Within hybrid DFT (HSE06), the (100) surface plane of Ta-Rh-Zn compound TaRh2Zn (space group I4/mmm, #139) (slab thickness = 6.1 Å) (remark: doubtful: it includes the strain energy of another functional's geometry) is found to have a surface energy of 2.6 J/m2.
The (001) surface plane of ruthenium aluminum phosphide Ru6Al5P (space group Immm, #71) (slab thickness = 12.5 Å) was studied in SevenNet-l3i5 (machine-learned potential), where its surface energy equals 2.3 J/m2.
Within DFT (r2SCAN), the (100) surface plane of RbSrCl2Br (space group P4/mbm, #127) (slab thickness = 3.8 Å) is found to have a surface energy of 0.3 J/m2.
The (100) surface plane of anti-K2NiF4-type K4OBr2 (slab thickness = 7.7 Å) was studied in DFT (r2SCAN), where its surface energy equals 0.2 J/m2.